| formula | system | method | remark | result |
|---|---|---|---|---|
| atomic bromine overlayer on ZrSi2(021) (Si termination, c < a < b) | 0.92 nm² cell | rev-vdW-DF2 | not checked against measurements | mean reaction energy per adsorbate for forming the adlayer from Br2(g), at 7.6 nm⁻² -1.75 eV; mean reaction energy per adsorbate for forming the adlayer from Br2(g), at 8.7 nm⁻² -1.65 eV; mean reaction energy per adsorbate for forming the adlayer from Br2(g), at 9.8 nm⁻² -1.59 eV |
| adlayer of MoCp on Mo/Si-terminated tetragonal MoSi2(110) | 1.61 nm² cell | rev-vdW-DF2 | not checked against measurements; at best metastable in rev-vdW-DF2; a forced packing, past saturation | mean formation energy per adsorbate at 5.6 per nm², against Mo(s), CH4(g) and H2(g) 6.10 eV |
| an adlayer of atomic H on Si/Ti-terminated C54-TiSi2(131) (axes a < b < c) | 1.11 nm² cell | r²SCAN+rVV10//rev-vdW-DF2 | not checked against measurements; the surface itself rearranges | mean reaction energy per adsorbate for forming the adlayer from H2(g), at 21.7 nm⁻² -0.14 eV; mean reaction energy per adsorbate for forming the adlayer from H2(g), at 23.5 nm⁻² -0.09 eV |
| Al(CH3) on γ-phase TiAl(110) with Al termination | 1.37 nm² cell | optB88-vdW//rev-vdW-DF2 | not checked against measurements; at best metastable in rev-vdW-DF2 | mean formation energy per adsorbate at 10.2 per nm², against Al(s), CH4(g) and H2(g) 0.23 eV; mean formation energy per adsorbate at 11.0 per nm², against Al(s), CH4(g) and H2(g) 0.39 eV |
| adlayer of iPr-amd on Ni(111) | 1.32 nm² cell, iPr-amd: N,N'-diisopropylacetamidinate | rev-vdW-DF2 | not checked against measurements | average formation energy ΔE_form per adsorbed species at 0.8 adsorbates/nm², with gaseous CH4, NH3 and H2 as references 5.38 eV; average formation energy ΔE_form per adsorbed species at 1.5 adsorbates/nm², with gaseous CH4, NH3 and H2 as references 5.44 eV; average formation energy ΔE_form per adsorbed species at 2.3 adsorbates/nm², with gaseous CH4, NH3 and H2 as references 6.28 eV |
| CHC adlayer on Al-terminated Al3Ta(110) | 1.4 nm² cell | optB88-vdW//rev-vdW-DF2 | not checked against measurements; the surface itself rearranges; at best metastable in rev-vdW-DF2 | average formation energy per adsorbate at a coverage of 11.5 nm⁻², relative to gas-phase CH4 and H2 3.53 eV |
| adsorbed SiCl on the (0001) surface of ruthenium | 1.02 nm² cell | r²SCAN+rVV10//rev-vdW-DF2 | - | average formation energy ΔE_form per adsorbed species at 1.0 adsorbates/nm², with gaseous SiH4, HCl and H2 as references -2.81 eV; average formation energy ΔE_form per adsorbed species at 3.9 adsorbates/nm², with gaseous SiH4, HCl and H2 as references -2.92 eV; average formation energy ΔE_form per adsorbed species at 5.9 adsorbates/nm², with gaseous SiH4, HCl and H2 as references -2.90 eV; average formation energy ΔE_form per adsorbed species at 7.9 adsorbates/nm², with gaseous SiH4, HCl and H2 as references -2.87 eV; average formation energy ΔE_form per adsorbed species at 8.8 adsorbates/nm², with gaseous SiH4, HCl and H2 as references -2.73 eV; average formation energy ΔE_form per adsorbed species at 9.8 adsorbates/nm², with gaseous SiH4, HCl and H2 as references -2.63 eV |
| layer of adsorbed N(CH3)2 on the Si-terminated PtSi(011) slab (axes labelled so that b < a < c) | 1.58 nm² cell | r²SCAN+rVV10//rev-vdW-DF2 | not checked against measurements | average formation energy ΔE_form per adsorbed species at 0.6 adsorbates/nm², with gaseous CH4, NH3 and H2 as references 0.50 eV; average formation energy ΔE_form per adsorbed species at 1.9 adsorbates/nm², with gaseous CH4, NH3 and H2 as references 0.50 eV; average formation energy ΔE_form per adsorbed species at 2.5 adsorbates/nm², with gaseous CH4, NH3 and H2 as references 0.51 eV; average formation energy ΔE_form per adsorbed species at 3.2 adsorbates/nm², with gaseous CH4, NH3 and H2 as references 0.52 eV; average formation energy ΔE_form per adsorbed species at 3.8 adsorbates/nm², with gaseous CH4, NH3 and H2 as references 0.54 eV; average formation energy ΔE_form per adsorbed species at 4.4 adsorbates/nm², with gaseous CH4, NH3 and H2 as references 0.58 eV |
| an adlayer of atomic Br on Mo(321) | 1.11 nm² cell | rev-vdW-DF2 | a forced packing, past saturation | mean reaction energy per adsorbate for forming the adlayer from Br2(g), at 12.6 nm⁻² -1.61 eV |
| F adlayer on the Si-terminated CoSi2(111) surface | 1.12 nm² cell | r²SCAN+rVV10//rev-vdW-DF2 | not checked against measurements; the surface itself rearranges; may be far too high, as forms that rebuild the surface were set aside | mean reaction energy per adsorbate for forming the adlayer from F2(g), at 16.1 nm⁻² -3.93 eV; mean reaction energy per adsorbate for forming the adlayer from F2(g), at 17.0 nm⁻² -3.90 eV |
| an adlayer of Cp on Al-terminated Al3Ti(110) | 1.4 nm² cell | RPBE//rev-vdW-DF2 | not checked against measurements; lies above a mixture of thinner and denser layers in rev-vdW-DF2 | average formation energy per adsorbate at a coverage of 5.0 nm⁻², relative to gas-phase CH4 and H2 7.58 eV |
| adsorbed SiF on the (110) surface of tungsten | 1.14 nm² cell | r²SCAN+rVV10//rev-vdW-DF2 | - | average formation energy ΔE_form per adsorbed species at 12.3 adsorbates/nm², with gaseous HF, SiH4 and H2 as references -2.51 eV |
| an adlayer of NH2 on Ir(111) | 1.03 nm² cell | rev-vdW-DF2 | lies above a mixture of thinner and denser layers in rev-vdW-DF2 | average formation energy per adsorbate at a coverage of 12.6 nm⁻², relative to gas-phase NH3 and H2 0.10 eV; average formation energy per adsorbate at a coverage of 13.6 nm⁻², relative to gas-phase NH3 and H2 0.21 eV |
| an adlayer of atomic Ru on Al-terminated RuAl(100) | 1.07 nm² cell | r²SCAN+rVV10//rev-vdW-DF2 | not checked against measurements; lies above a mixture of thinner and denser layers in rev-vdW-DF2; may include the slab's own magnetism | average formation energy per adsorbate at a coverage of 3.7 nm⁻², relative to bulk Ru 1.33 eV; average formation energy per adsorbate at a coverage of 5.6 nm⁻², relative to bulk Ru 1.26 eV; average formation energy per adsorbate at a coverage of 7.4 nm⁻², relative to bulk Ru 1.11 eV; average formation energy per adsorbate at a coverage of 9.3 nm⁻², relative to bulk Ru 1.05 eV; average formation energy per adsorbate at a coverage of 14.9 nm⁻², relative to bulk Ru 0.77 eV |
| H adlayer on the Si-terminated NiSi2(111) surface | 1.15 nm² cell | optB88-vdW//rev-vdW-DF2 | not checked against measurements | mean reaction energy per adsorbate for forming the adlayer from H2(g), at 0.9 nm⁻² -0.30 eV; mean reaction energy per adsorbate for forming the adlayer from H2(g), at 2.6 nm⁻² -0.29 eV; mean reaction energy per adsorbate for forming the adlayer from H2(g), at 5.2 nm⁻² -0.27 eV; mean reaction energy per adsorbate for forming the adlayer from H2(g), at 7.8 nm⁻² -0.26 eV; mean reaction energy per adsorbate for forming the adlayer from H2(g), at 10.4 nm⁻² -0.16 eV; mean reaction energy per adsorbate for forming the adlayer from H2(g), at 13.0 nm⁻² -0.09 eV |
| overlayer of SiCl species on the NiSi(010) slab terminated by both Ni and Si atoms (bulk axes b < a < c) | 1.16 nm² cell | r²SCAN+rVV10//rev-vdW-DF2 | not checked against measurements; lies above a mixture of thinner and denser layers in rev-vdW-DF2 | average formation energy ΔE_form per adsorbed species at 3.5 adsorbates/nm², with gaseous SiH4, HCl and H2 as references -1.97 eV; average formation energy ΔE_form per adsorbed species at 5.2 adsorbates/nm², with gaseous SiH4, HCl and H2 as references -1.96 eV |